compound	space group	functional	remark	orientationally averaged effective hole mass (harmonic average) [m_0]
Bi1 In1 Sr1	P3m1, No. 156	WC	doubtful: the gap is so narrow that the bands may be inverted	0.198